Computed values

Task: estimate the DFT-r2SCAN result for the 24 Ga atoms in amorphous Ga-Zn mixed oxide with a molar Ga-to-Zn ratio of 1:2 (melt-quench model no. 4, without defects) (remark: not checked against measurements; a learned potential made the glass).
Answer: atom-to-atom spread (1σ) of the initial-state Ga 1s shift 0.26 eV, minimum initial-state ΔBE(Ga 1s) referenced to the average BE -0.38 eV and maximum ΔE$_B$(Ga 1s) (initial-state, relative to the atoms' mean) 0.49 eV

Q: What does DFT-r2SCAN give for the 72 Ga atoms in Ga$_2$O$_3$ in the amorphous state (melt-quench model no. 6, without defects) (remark: not checked against measurements; a learned potential made the glass)?
A: The atom-to-atom spread (1σ) of the initial-state Ga 1s shift is 0.24 eV, the minimum initial-state ΔBE(Ga 1s) referenced to the average BE is -0.64 eV and the maximum ΔE$_B$(Ga 1s) (initial-state, relative to the atoms' mean) is 0.53 eV.

Task: estimate the DFT-r2SCAN result for the 6 Ga atoms in amorphous InGaZnO_x (In/Ga/Zn molar ratio 5/1/6) (melt-quench model no. 7, without defects) (remark: not checked against measurements; a learned potential made the glass).
Answer: atom-to-atom spread (1σ) of the initial-state Ga 1s shift 0.34 eV, minimum initial-state ΔBE(Ga 1s) referenced to the average BE -0.64 eV and maximum ΔE$_B$(Ga 1s) (initial-state, relative to the atoms' mean) 0.36 eV